Calculations on LuNi2O4 (Fd-3m) with r2SCAN meta-GGA yield a formation enthalpy of -1.96 eV atom⁻¹.
With r2SCAN meta-GGA, we obtain for CaTi₂O₅ (Pbam) a formation enthalpy of -3.41 eV atom⁻¹.